Computed values

BaGe2 (space group P6/mmm) by HSEsol → electronic DOS in a window of about ±0.2 eV centered on the Fermi energy 0.422 states/eV per atom, average electron speed at the Fermi level 7.166 10⁵ m/s, energy relative to the I41/amd phase 48.65 meV atom⁻¹
titanium cobalt germanide TiCo2Ge (space group P4/mmm) by SOGGA (remark: doubtful: it includes the strain energy of another functional's geometry) → ΔE vs. Fm-3m order 173.9 meV atom⁻¹